Calculated properties

isolated neutral S–Cu diatomic system, lowest electronic state found, relative to the separate atoms / scalar-relativistic CCSD(T) (remark: not checked against measurements) / interaction energy (0.6 Å apart): 505.9 eV / interaction energy (0.7 Å apart): 278.0 eV / interaction energy (0.8 Å apart): 157.1 eV / interaction energy (0.9 Å apart): 92.81 eV / interaction energy (1 Å apart): 56.97 eV / interaction energy (1.1 Å apart): 35.68 eV
isolated neutral Mn–Cu diatomic system, lowest electronic state found, relative to the separate atoms / scalar-relativistic MP2 (remark: not checked against measurements; less sure, as one determinant describes the pair poorly) / interaction energy (0.3 Å apart): 5046.8 eV / interaction energy (0.5 Å apart): 1171.2 eV / interaction energy (1 Å apart): 75.94 eV / interaction energy (1.1 Å apart): 46.69 eV
isolated neutral Ti–Sn diatomic system, lowest electronic state found, relative to the separate atoms / scalar-relativistic Hartree-Fock (remark: not checked against measurements) / interaction energy (0.25 Å apart): 11240.2 eV / interaction energy (0.3 Å apart): 7282.9 eV / interaction energy (0.35 Å apart): 4908.3 eV / interaction energy (0.4 Å apart): 3441.9 eV / interaction energy (0.45 Å apart): 2495.3 eV / interaction energy (0.5 Å apart): 1861.0 eV
isolated neutral Mo–Ta diatomic system, lowest electronic state found, relative to the separate atoms / scalar-relativistic CCSD(T) (remark: not checked against measurements; lacks spin-orbit coupling, which matters here; less sure, as one determinant describes the pair poorly) / interaction energy (1.4 Å apart): 22.59 eV / interaction energy (1.5 Å apart): 10.71 eV / interaction energy (1.6 Å apart): 3.753 eV / interaction energy (2 Å apart): -3.440 eV
isolated neutral Rb–Cs diatomic system, lowest electronic state found, relative to the separate atoms / scalar-relativistic ωB97M-V (remark: not checked against measurements) / interaction energy (1.4 Å apart): 71.91 eV / interaction energy (1.5 Å apart): 53.18 eV / interaction energy (1.6 Å apart): 38.75 eV / interaction energy (1.8 Å apart): 20.95 eV / interaction energy (2 Å apart): 11.41 eV / interaction energy (2.2 Å apart): 6.197 eV
isolated neutral Ga–In diatomic system, lowest electronic state found, relative to the separate atoms / scalar-relativistic LDA (remark: not checked against measurements) / interaction energy (1.3 Å apart): 41.44 eV / interaction energy (1.4 Å apart): 26.24 eV / interaction energy (1.5 Å apart): 16.50 eV / interaction energy (1.6 Å apart): 10.15 eV / interaction energy (1.8 Å apart): 3.152 eV / interaction energy (2 Å apart): 0.051 eV
free pair of neutral krypton atoms, lowest electronic state found, relative to the separate atoms / scalar-relativistic LDA (remark: the same calculation in r2SCAN missed its lab check on noble gases' repulsion below 80 eV) / interaction energy (1.3 Å apart): 62.07 eV / interaction energy (1.4 Å apart): 45.33 eV / interaction energy (1.5 Å apart): 33.89 eV / interaction energy (1.6 Å apart): 25.55 eV / interaction energy (1.8 Å apart): 14.03 eV / interaction energy (2 Å apart): 7.580 eV
an isolated pair of neutral V and Kr atoms, lowest electronic state found, relative to the separate atoms / scalar-relativistic r²SCAN (remark: not checked against measurements; r2SCAN's free V atom has a configuration that isn't the lowest in CCSD(T)) / interaction energy (2.6 Å apart): 0.122 eV / interaction energy (2.8 Å apart): 0.030 eV / interaction energy (3 Å apart): -0.006 eV
isolated neutral Sc–Os diatomic system, lowest electronic state found, relative to the separate atoms / scalar-relativistic PBE0 (remark: not checked against measurements) / interaction energy (0.7 Å apart): 653.7 eV / interaction energy (0.8 Å apart): 375.9 eV / interaction energy (0.9 Å apart): 219.6 eV
an isolated pair of neutral Cr and I atoms, lowest electronic state found, relative to the separate atoms / scalar-relativistic MP2 (remark: not checked against measurements) / interaction energy (0.45 Å apart): 2784.1 eV / interaction energy (0.5 Å apart): 2032.2 eV / interaction energy (0.6 Å apart): 1101.5 eV / interaction energy (0.7 Å apart): 645.2 eV / interaction energy (0.8 Å apart): 405.1 eV / interaction energy (0.9 Å apart): 264.2 eV
isolated neutral Fe–Ge diatomic system, lowest electronic state found, relative to the separate atoms / scalar-relativistic r²SCAN (remark: not checked against measurements) / interaction energy (2 Å apart): -2.147 eV
isolated neutral Cu–Sr diatomic system, lowest electronic state found, relative to the separate atoms / scalar-relativistic CCSD(T) (remark: not checked against measurements) / interaction energy (0.35 Å apart): 4827.8 eV / interaction energy (0.4 Å apart): 3370.2 eV / interaction energy (0.45 Å apart): 2413.7 eV / interaction energy (0.5 Å apart): 1758.7 eV / interaction energy (0.6 Å apart): 998.1 eV / interaction energy (0.7 Å apart): 552.7 eV
isolated neutral P–Mn diatomic system, lowest electronic state found, relative to the separate atoms / scalar-relativistic LDA (remark: not checked against measurements) / interaction energy (1.1 Å apart): 34.52 eV / interaction energy (1.2 Å apart): 21.16 eV / interaction energy (1.3 Å apart): 12.19 eV / interaction energy (1.4 Å apart): 6.068 eV / interaction energy (1.5 Å apart): 2.130 eV / interaction energy (1.6 Å apart): -0.329 eV
isolated neutral He–Sb diatomic system, lowest electronic state found, relative to the separate atoms / scalar-relativistic CCSD(T) (remark: not checked against measurements) / interaction energy (1.4 Å apart): 5.181 eV / interaction energy (1.5 Å apart): 3.908 eV / interaction energy (1.6 Å apart): 3.097 eV / interaction energy (1.8 Å apart): 2.232 eV / interaction energy (2 Å apart): 1.467 eV / interaction energy (2.2 Å apart): 0.845 eV
an isolated pair of neutral Nb and Hg atoms, lowest electronic state found, relative to the separate atoms / scalar-relativistic r²SCAN (remark: not checked against measurements) / interaction energy (0.35 Å apart): 10973.6 eV / interaction energy (0.4 Å apart): 7551.3 eV / interaction energy (0.45 Å apart): 5274.2 eV / interaction energy (0.5 Å apart): 3756.9 eV / interaction energy (0.6 Å apart): 2056.9 eV / interaction energy (0.7 Å apart): 1201.7 eV
isolated neutral Na–Y diatomic system, lowest electronic state found, relative to the separate atoms / scalar-relativistic r²SCAN (remark: not checked against measurements) / interaction energy (0.2 Å apart): 8174.7 eV / interaction energy (0.25 Å apart): 5109.5 eV / interaction energy (0.3 Å apart): 3337.4 eV / interaction energy (0.35 Å apart): 2276.2 eV / interaction energy (0.4 Å apart): 1618.1 eV / interaction energy (0.45 Å apart): 1191.3 eV
isolated neutral Be–Cr diatomic system, lowest electronic state found, relative to the separate atoms / scalar-relativistic Hartree-Fock (remark: not checked against measurements) / interaction energy (0.07 Å apart): 12045.4 eV / interaction energy (0.1 Å apart): 7101.0 eV / interaction energy (0.125 Å apart): 4992.5 eV / interaction energy (0.15 Å apart): 3688.3 eV / interaction energy (0.2 Å apart): 2183.4 eV / interaction energy (0.25 Å apart): 1371.3 eV
isolated neutral Mn–As diatomic system, lowest electronic state found, relative to the separate atoms / scalar-relativistic MP2 (remark: not checked against measurements) / interaction energy (2 Å apart): 0.716 eV / interaction energy (2.2 Å apart): -0.104 eV
isolated neutral As–Mo diatomic system, lowest electronic state found, relative to the separate atoms / scalar-relativistic Hartree-Fock (remark: not checked against measurements) / interaction energy (0.3 Å apart): 8755.6 eV / interaction energy (0.35 Å apart): 5877.5 eV / interaction energy (0.4 Å apart): 4074.4 eV / interaction energy (0.45 Å apart): 2944.1 eV / interaction energy (0.5 Å apart): 2161.2 eV / interaction energy (0.6 Å apart): 1138.8 eV
an isolated pair of neutral Be and Cd atoms, lowest electronic state found, relative to the separate atoms / scalar-relativistic ωB97M-V (remark: not checked against measurements) / interaction energy (0.125 Å apart): 8807.0 eV / interaction energy (0.15 Å apart): 6400.8 eV / interaction energy (0.2 Å apart): 3797.1 eV / interaction energy (0.25 Å apart): 2433.1 eV / interaction energy (0.3 Å apart): 1609.6 eV / interaction energy (0.35 Å apart): 1099.2 eV
isolated neutral Si–Bi diatomic system, lowest electronic state found, relative to the separate atoms / scalar-relativistic LDA (remark: not checked against measurements; lacks spin-orbit coupling, which matters here) / interaction energy (1 Å apart): 141.6 eV / interaction energy (1.1 Å apart): 91.63 eV / interaction energy (1.2 Å apart): 60.10 eV / interaction energy (1.3 Å apart): 39.41 eV / interaction energy (1.4 Å apart): 25.39 eV / interaction energy (1.5 Å apart): 15.72 eV
isolated neutral Si–Tc diatomic system, lowest electronic state found, relative to the separate atoms / scalar-relativistic ωB97M-V (remark: not checked against measurements) / interaction energy (1.8 Å apart): -1.579 eV / interaction energy (2 Å apart): -2.959 eV
isolated neutral Ni–As diatomic system, lowest electronic state found, relative to the separate atoms / scalar-relativistic r²SCAN (remark: not checked against measurements) / interaction energy (0.25 Å apart): 9516.6 eV / interaction energy (0.3 Å apart): 6243.5 eV / interaction energy (0.35 Å apart): 4192.1 eV / interaction energy (0.4 Å apart): 2834.0 eV / interaction energy (0.45 Å apart): 1986.6 eV / interaction energy (0.5 Å apart): 1441.9 eV
an isolated pair of neutral Al and Mo atoms, lowest electronic state found, relative to the separate atoms / scalar-relativistic PBE0 (remark: not checked against measurements) / interaction energy (1.8 Å apart): 2.692 eV / interaction energy (2 Å apart): 0.558 eV / interaction energy (2.2 Å apart): -0.580 eV / interaction energy (2.4 Å apart): -0.966 eV